First-principles data

Task: estimate the r2SCAN on HSE06 geometries result for calcium substituting for gallium in gallium nitride (charge 0, spin 1/2, about Cs symmetry, nucleus: Ga with 4 N at 1.92 to 1.98 Å, 1.98 Å from the atom with the most spin).
Answer: ⁶⁹Ga nuclear quadrupole coupling eQV_zz/h 21.5 MHz and N↑ − N↓ in the atom's Voronoi cell -0.006 electrons